First-principles data

a freestanding (010)-oriented monoclinic ZrO2 (P21/c) thin film with a thickness of 6 cation layers (each surface carrying 4 added H2O per 27 Å²) was studied in r2SCAN on r2SCAN+rVV10 geometries (remark: not checked against measurements), where its E_rel w.r.t. monoclinic P21/c bulk and H2O(g) at 0 K equals -273.6 meV per cation.

Within LDA on r2SCAN+rVV10 geometries, an unsupported (010) nanosheet comprising 2 cationic layers of orthorhombic Pca21-Hf0.5Zr0.5O2 (polar along c, Hf and Zr ordered in alternate layers, after adsorption of 2 H2O on each face of the 27 Å² cell) (remark: not checked against measurements) is found to have an E_rel w.r.t. monoclinic P21/c bulk and H2O(g) at 0 K of -312.9 meV per cation and a bulk energy difference ΔE, parent phase minus monoclinic (P21/c) phase of 43.3 meV per cation.